First-principles data

Measurements on unstrained ZnTe (phase not stated) find a band gap of 2.26 eV (300 K, direct; zincblende and wurtzite not distinguished). r²SCANh predicts that ZnTe in No. 181 ((10-10) plane strained biaxially by -3%) has a calculated bandgap of 1.37 eV.

HSE06 gives PdCaBN in No. 129 ((110) plane strained biaxially by +1%) a mean in-plane normal stress in the tension-positive convention of 2.620 GPa.

r2SCAN predicts that MgGeO3 in No. 146 ((0001) plane strained biaxially by -1.2%) has a strain energy per atom of 4.233 meV/atom and a mean in-plane normal stress in the tension-positive convention of -5.577 GPa.

MACE-MPA-0 (machine-learned potential) gives Pd4Pt3Fe8Mn in No. 99 a C44 of 104.4 GPa, a Poisson's ratio (Hill) of 0.299, an isotropic aggregate VP of 4.983 km/s, a vt (polycrystal) of 2.666 km/s and a Debye temperature from elastic constants of 370.4 K.